Calculated properties

Formula	Symmetry	System	Theory	Remark	Result
cubic Si (silicon)	Fd-3m, no. 227	In solute atom at an Si lattice site, coherent TB on (111),, charge 0, carrier retained (heavily doped case), bulk site taken as zero	HSE06 on r²SCAN geometries (VASP)	not checked against measurements; the cell has little or no gap	site energy (1.2 Å from the fault's middle, in hexagonal stacking) -0.108 eV; site energy (2.0 Å from the fault's middle, in cubic stacking) -0.077 eV
a-InGaZnO4 cooled at a rate of 270 × 10¹² K/s	-	Zn atom (bonded to 4 O; 3.79 Å from the defect) at interstitial H (charge -1; as a hydroxyl; nearest metals Ga at 2.6 Å, Zn at 2.6 Å, Ga at 2.7 Å, Zn at 2.7 Å and In at 3.0 Å)	r²SCAN	such values missed their lab check; a learned potential made the glass; it may ionize in a larger cell; metals trap two of the electrons, and in HSE06 such forms are almost never as stable as charge +1; includes a lasting rearrangement of the glass	quadrupole coupling C_Q of ⁶⁷Zn 29.7 MHz; field-gradient asymmetry η 0.34
(0001)-oriented β-Si3N4 capped with F and NH at respective areal densities of 6.0 and 6.0 per nm²	-	etch step (*N)2SiF2 + HF(g) → (*N)SiF3 + *NH (HF breaking the Si-N back bond; once the site has reacted with 1 HF; the site also has a dative bond to *NH2), 1.50 nm² slab model	RPBE//r²SCAN+rVV10	r2SCAN+rVV10 missed its lab check on barriers; a lower adsorbed state, with the proton already passed, may exist	activation barrier (from the adsorbed state) 1.30 eV
amorphous In-Ga-Zn oxide (In:Ga:Zn = 1:1:2)	-	O atom (bonded to 2 In and 1 Zn; 3.58 Å from the defect) at an O vacancy holding one H (charge +1; as H on metal; the missing O was bonded to 1 Ga and 2 Zn; nearest metals Zn at 1.7 Å, Zn at 1.8 Å, Ga at 2.6 Å, Zn at 3.1 Å and Ga at 3.2 Å)	HSE06 on r²SCAN geometries	such values missed their lab check; a learned potential made the glass	quadrupole coupling C_Q of ¹⁷O 5.49 MHz
Pca2₁ HfO2 with 12.5% Sm on cation sites, compensated by vacancies on 3.12% of O sites	-	zero external stress, random alloy modelled by one Hf28Sm4O62 SQS	PBEsol	not checked against measurements	Hill bulk modulus 198 GPa; Hill shear modulus 85 GPa
isolated slab with 6 metal-atom layers built from bulk P21/c ZrO2 in the (100) orientation	-	1 O replaced by 2 F apiece on each surface per 28 Å² cell	r²SCAN+rVV10	not checked against measurements	mean cation Bader charge in cation layer 1 (counted from the surface, mean of both faces) 2.67 e; mean cation Bader charge in cation layer 2 (counted from the surface, mean of both faces) 2.67 e; mean cation Bader charge in cation layer 3 (counted from the surface, mean of both faces) 2.67 e
gaseous [CuI]2	-	name: copper monoiodide dimer	binary-encounter-Bethe (BEB) theory on Hartree-Fock orbitals with an ωB97M-V threshold	not checked against measurements; Hartree-Fock's electronic state may differ from DFT's	electron-impact ionization rate coefficient (Maxwellian electrons, kT = 2 eV) 8.1e-16 m³/s; electron-impact ionization rate coefficient (Maxwellian electrons, kT = 3 eV) 5.4e-15 m³/s; electron-impact ionization rate coefficient (Maxwellian electrons, kT = 5 eV) 2.9e-14 m³/s; electron-impact ionization rate coefficient (Maxwellian electrons, kT = 10 eV) 1.3e-13 m³/s
bare ruthenium(0001)	-	reaction C4H7O* + H2 → butanal + H* at a full inhibitor layer of butanal (bound by butanal → C4H7O* + ½ H2; 3.8 per nm²), slab cell with a surface area of 1.57 nm²	rev-vdW-DF2//r²SCAN+rVV10	r2SCAN+rVV10 missed its lab check on layers' densities and losses	transition-state energy (relative to the separated reactants) -0.15 eV; largest barrier from a minimum on the path itself 0.34 eV; reaction energy (from the separated reactants to the adsorbed products) -0.26 eV; reaction energy (from the separated reactants to the separated products) 0.68 eV; reaction energy (from the separated reactants to the separated products, with the surface annealed) 0.52 eV; desorption energy of the gaseous product 0.94 eV
baddeleyite-type hafnium oxide	-	B on the Hf site (B_Hf), defect charge -1, off-center B resembling an interstitial next to a vacancy, scattering by free carriers excluded, 1e20 defects per cm³, mean over crystal directions	PBEsol (partly with r²SCAN force constants) + T-matrix and Boltzmann transport	the same calculation in r2SCAN missed its lab check on dopants that give free carriers; the defect's scattering is probably a little low; the host's anharmonic force constants fit less well than usual	lattice thermal conductivity at 200 K 13.9 W/(m K); lattice thermal conductivity at 400 K 7.70 W/(m K); lattice thermal conductivity at 600 K 5.52 W/(m K)
alpha-quartz silica	P3221, no. 154	Zr on the Si site (Zr_Si), defect charge of 0	r²SCAN	-	Bader charge of O (mean over 4 atoms 1.9 Å from the defect's centre) -1.45 e; Bader charge of Si (one atom 3.2 Å from the defect's centre) 3.22 e; Bader charge of Si (mean over 3 atoms 3.3 Å from the defect's centre) 3.22 e; Bader charge of O (one atom 3.4 Å from the defect's centre) -1.62 e; Bader charge of O (mean over 2 atoms 3.5 Å from the defect's centre) -1.62 e; Bader charge of O (mean over 3 atoms 3.6 Å from the defect's centre) -1.62 e
asymmetric 43.1° grain boundary (3 -15 5)/(13 -9 3) (Σ37) in fcc Cu	-	-	r²SCAN	-	excess volume per area 0.30 Å; shortest Cu-Cu distance 2.28 Å
intermediate of the gas-phase ligand exchange Ti(CH3CH(CH3)O)4 + AlH3 → TiH(CH3CH(CH3)O)3 + AlH2(CH3CH(CH3)O)	-	2S+1 = 1, both reactant-side and product-side bonds present	r²SCAN-D4//ωB97X-D3(BJ)	not checked against measurements	enthalpy at 298 K relative to the separated reactants -149.2 kJ/mol